First-principles data

| formula | space group | system | theory | mean atomic volume [Å3/atom] |
|---|---|---|---|---|
| HfTiCrN3 | P3m1 | -1% biaxial strain in the (0001) plane | SevenNet-0 (machine-learned potential) | 10.2 |
| MoSeTe | P-3m1 | +3% biaxial strain in the (0001) plane | PBE+D3(BJ) | 22.9 |